r2SCAN meta-GGA run on Ti2PdN [R-3m] finished: ρ_ph(300 K) in the ab plane = 17.93 μΩ cm, phonon-limited resistivity along the c axis at room temperature = 54.84 μΩ cm, dimensionless electron–phonon coupling λ_el-ph = 0.332, electronic mean free path ℓ at room temperature = 6.248 nm